gas-phase dissociative electron attachment e⁻ + RuCpCl(CO)2 → RuCl(CO)2 + Cp⁻ by ωB97M-V//ωB97X-D3(BJ) (remark: not checked against measurements) -> thermodynamic energy threshold E$_{thr}$ at 0 K 1.72 eV
first transition state in the aqueous cleavage of the Si-N bond of Si(NH2)3-NHSiH3 (a cluster model of silicon nitride) by OH⁻ with N(CH3)4⁺, 3 further explicit waters, etchant at 1 mol/L, its parts already together, associative path; at this point: Si-O forms by B3LYP-D4/C-PCM -> d(Si–N) for the bond to the leaving group 1.732 Å, imaginary frequency magnitude 86 1/cm, internuclear distance of the nascent Si–O bond 2.723 Å, bond angle between the attacking and departing groups 78 °
N_O in a-InGaZnO$_4$, E$_F$ = E$_{CBM}$, chemical potentials from ½N$_2$ and ½O$_2$, O site with bonds of 1.90 Å to Ga, 2.13 Å to Zn, and 2.18 and 2.25 Å to In before substitution by HISS (remark: a learned potential made the glass; not checked against measurements, and a related check on crystals missed; one site in one model) -> E$_{form}$, charge state +1 6.55 eV, E$_{form}$, charge state -1 3.65 eV
clean Ru(0001) vs. amorphous SiO$_2$ with 4.1 OH/nm², initial uptake of tricarbonyl(trimethylenemethane)ruthenium after the inhibitor benzaldehyde (100 Pa; a full layer wherever it stays), P$_{prec}$ = 10 Pa by transition-state theory on rev-vdW-DF2//r²SCAN+rVV10 (no better than guessing on published processes) (remark: this method missed its lab check on sticking probabilities; first steps on ideal surfaces, not a film's selectivity; one patch of a glass that a learned potential made; the reference surface relaxed to a lower form; the slab has a lower form; this approach missed its lab check on selectivity; uptake on Ru(0001) may be too high) -> log10 of the ratio of the uptake rate on Ru(0001) to that on SiO$_2$ at 150 °C -10.4
an extra O atom in amorphous Ti37Al27C36, mean over cells, without zero-point energy by DFT (r2SCAN) (remark: not checked against measurements; the glass itself settled at a site, which makes this unsure; a site's energy may be too low, if the glass itself settled; a most stable site has a host atom moved to another place, and a lower one may have been missed; a learned potential made the glass) -> ΔE$_{sol}$ per atom from triplet O$_2$(g) at the lowest-energy site -4.81 eV
an isolated pair of neutral Al and La atoms, lowest electronic state found, head-on collision, by centre-of-mass energy by scalar-relativistic Hartree-Fock (remark: not checked against measurements) -> minimum approach distance at an energy of 1 eV 2.264 Å, minimum approach distance at an energy of 3 eV 2.082 Å, minimum approach distance at an energy of 10 eV 1.748 Å, minimum approach distance at an energy of 30 eV 1.448 Å, minimum approach distance at an energy of 100 eV 1.103 Å, minimum approach distance at an energy of 300 eV 0.801 Å
the gas-phase dissociative ionization e⁻ + GaEtCl2 → GaEtCl⁺ + Cl + 2 e⁻ by CCSD(T)//ωB97X-D3(BJ) (remark: not checked against measurements) -> thermodynamic energy threshold E$_{thr}$ at 0 K 11.28 eV
non-crystalline Ga-Zn oxide of metal composition Ga:Zn = 2:1, O atom (bonded to 3 Zn; 3.12 Å from the defect) at an O vacancy (charge 0; the missing O was bonded to 2 Ga and 2 Zn; nearest metals Ga at 1.4 Å, Ga at 1.6 Å, Zn at 2.1 Å, Zn at 2.6 Å and Ga at 3.4 Å) by HSE06 on r²SCAN geometries (remark: such values missed their lab check; a learned potential made the glass) -> ¹⁷O quadrupolar coupling constant C_Q 5.18 MHz
molybdenum disilicide (MoSi$_2$) in I4/mmm, no. 139, germanium incorporated on the molybdenum sublattice by PBEsol + defect scattering theory (remark: not checked against measurements; only the initial slope, as a whole at.% may add far less; may not be converged with the cell's size) -> Δρ$_0$,avg/c in the dilute limit 320 μΩ cm per at.%
Si4O5N2 on Si(001), O atom (bonded to 3 Si at 1.74 to 1.80 Å; 0.1 Å from the defect's centre; 3.0 Å into the amorphous Si4O5N2 from the interface) at an N vacancy (charge +1; 3.0 Å into the amorphous Si4O5N2 from the interface) in a stack by hybrid DFT (HSE06) (remark: one small model of the interface; atoms move off their sites) -> ground-state IAO charge of O -0.83 e
bulk Al$_2$O$_3$ crystal in R-3c, etch reaction 1/2 Al2O3(s) + 3 HCOOH(g) → Al(HCOO)3(g) + 1.5 H2O(g) by ωB97M-V//r²SCAN+rVV10 (remark: only r2SCAN+rVV10 has a lab check's verdict) -> overall reaction energy per atom removed 0.79 eV
gaseous MoCp(CO)2(NO)⁺, cation of: dicarbonyl(cyclopentadienyl)(nitrosyl)molybdenum by ωB97M-V//ωB97X-D3(BJ) -> multiplicity of the most stable spin state 2
monoclinic β polymorph of Ga$_2$O$_3$ (C2/m) with Ga-site Sn doping (site fraction 4.17%, dopant density 1.6×10²¹/cm³), periodic neutral impurity centers of C$_{1h}$ symmetry, 6 O in the first coordination shell, pristine r2SCAN lattice vectors, non-SOC calculation by HSE06 on r²SCAN geometries (remark: this method missed its lab check) -> calculated bandgap shift upon doping, measured between the host-like band edges -0.248 eV
the aqueous cleavage of the Si-N bond of Si(OH)3-NH2 (a cluster model of silicon nitride) by OH⁻ with N(CH3)4⁺, 3 further explicit waters, etchant at 1 mol/L, its parts already together, associative path by PBE0-D3(BJ)/SMD//B3LYP-D4 (remark: this method missed its lab check; in ωB97M-V/SMD it lies below a neighboring minimum, so is no barrier from that side) -> G(TS3, H transfer) − G(isolated reactants) at 25 °C -3.9 kJ/mol, ΔG$_{TS4}$ relative to the sum of the isolated reactants (Si-N scission, T = 25 °C) -5.2 kJ/mol
aqueous oxidation of the Si-Si bond of SiH-Si across the dimer of a nine-atom cage cut from Si(100) and capped with H (a cluster model of silicon) by HO2⁻, microsolvated by 3 additional H2O, c(etchant) = 1 mol/L, oxidation in multiple steps by ωB97M-V/SMD//B3LYP-D4 (remark: this method missed its lab check) -> E$_{el}$(reactant complex) − E$_{el}$(separated reactants) -22.8 kJ/mol, ΔE$_{elec}$ of TS1 (Si-O formation) vs. separated reactants -29.6 kJ/mol, electronic energy of the intermediate relative to the separated reactants (with the bond whole) -43.8 kJ/mol, electronic energy of the second transition state relative to the separated reactants (Si-O forms, Si-Si breaks and O-O breaks) -14.4 kJ/mol, electronic energy of the post-reaction complex with respect to the separated reactants -535.7 kJ/mol
copper(I) oxide (Cu$_2$O) in Pn$\bar{3}$m, no. 224 by rev-vdW-DF2 -> top of the phonon spectrum, neglecting LO/TO splitting 625 1/cm, zero-point vibrational energy 0.049 eV atom⁻¹, lattice vibrational entropy at T = 298 K per mol of formula units 96.8 J/(mol K)
(benzene)(1,3-cyclohexadiene)ruthenium adsorbed on amorphous SiO2 with 2.1 OSiMe3 and 2.1 OH per nm², coverage 0.69 per nm², intact by rev-vdW-DF2//r²SCAN+rVV10 (remark: not checked against measurements; one small patch, and a learned potential made the glass; the surface is metastable, as it has a lower form) -> adsorption energy E$_{ads}$ (negative = exothermic) -0.68 eV
the gas-phase reaction SiCl3(NHEt) → SiCl3(NH2) + C2H4 by transition-state theory on r²SCAN-D4//PBE0-D3(BJ) (remark: not checked against measurements) -> log10 of the high-pressure-limit rate constant in s⁻¹ at 200 °C -18.3, log10 of the high-pressure-limit rate constant in s⁻¹ at 300 °C -12.7, log10 of the high-pressure-limit rate constant in s⁻¹ at 400 °C -8.8
gas-phase dissociative ionization e⁻ + SbH2(SiMe3) → SbH2⁺ + SiMe3 + 2 e⁻ by ωB97M-V//ωB97X-D3(BJ) (remark: not checked against measurements) -> thermodynamic energy threshold E$_{thr}$ at 0 K 11.28 eV
breakdown of CHCO already adsorbed on nickel (111) into CH* and CO* by optB88-vdW//rev-vdW-DF2 (remark: the same calculation in rev-vdW-DF2 missed its lab check) -> activation energy from the adsorbed reactant 0.30 eV
the gas-phase dissociation Si(nPr)F2⁺ → Si(nPr)F + F⁺ by ωB97M-V//ωB97X-D3(BJ) (remark: not checked against measurements) -> dissociation energy at 0 K 15.45 eV
dissociation of adsorbed Co(PF$_3$) into Co* and PF$_3$* on Co/Si-terminated CoSi(100) by rev-vdW-DF2 (remark: this method missed its lab check) -> activation energy from the adsorbed reactant 0.45 eV
reaction [Ni(H$_2$O)$_6$]²⁺ + CHO$_2$⁻ ⇌ [Ni(CHO$_2$)(H$_2$O)$_5$]⁺ + H$_2$O in aqueous solution, ligand, in any protonation state: formate by r²SCAN-D4/SMD//B3LYP-D4 with 12 explicit outer waters (remark: the same calculation in ωB97M-V/SMD missed its lab check; the method's mean absolute error on like measurements is 1.9 log units) -> log10 of the complex formation constant at 25 °C 5.1
the reaction AlH(CH3)Cl* → AlH(CH3)* + Cl* on Al/Rh-terminated RhAl(110) by harmonic transition-state theory on rev-vdW-DF2 (remark: this method missed its lab check on barriers; a bond is so stretched that an adsorbate may be little more than its pieces) -> common logarithm of the rate constant of the back reaction in s⁻¹ per site, at 300 °C and unit coverages 11.9